In experiments on Ge0.2Si0.8 (alloy, amorphous), the optical gap is 1.62 eV (film, hydrogenated (a-Si1-xGex:H), glow discharge). At the vdW-DF-cx level, aluminum at the silicon position (AlSi) (site 1 of 8) in ordered Ge₀.₂Si₀.₈ (Cm) (1 in every 24 substituted) shows a computed widest gap near the Fermi level of 0.417 eV and a computed gap between filled and empty levels of 0.000 eV.

According to hybrid DFT (HSE06), a neutral indium antisite on the gallium site (InGa) in Sc₂InGaO₆ (scandium indium gallium oxide) (R3) (40-atom supercell) has a computed widest gap near the Fermi level of 4.961 eV and a computed gap between filled and empty levels of 4.961 eV.

According to r2SCAN+rVV10, LiAuO (lithium gold oxide) (Cmme) has a computed widest gap near the Fermi level of 1.433 eV and a computed gap between filled and empty levels of 1.433 eV.

According to HSE06@PBE, a neutral O vacancy (site 2 of 3) in LuGaO3 (C2/m) (30-atom cell) has a computed widest gap near the Fermi level of 3.247 eV and a computed gap between filled and empty levels of 3.247 eV.